Computed values

| Crystal | System | Theory | Remark | Slab excess energy over the bulk crystal and isolated HF and H₂O at 0 K, divided by the combined area of both faces [J/m^2] | Formation energy relative to bulk monoclinic P21/c and gas-phase HF and H₂O at 0 K [meV per cation] | Reaction energy ΔEr of the pristine film with HF, releasing H₂O, per O replaced by 2 F (negative if favourable) [eV] | Magnitude of the vacuum-level offset between the two faces [eV] |
|---|---|---|---|---|---|---|---|
| freestanding HfO₂ membrane with (010) faces and 2 cation layers, derived from the polar oIII polymorph (Pca2_1) | polarization along c, fluorine substituted for oxygen 2:1 on both surfaces, 2 O replaced per surface per 26 Å² cell | r2SCAN+rVV10 | not checked against measurements; the film left that phase as it relaxed, and what it became depends on the search | -1.448 | -1144.9 | -2.990 | 0.00 |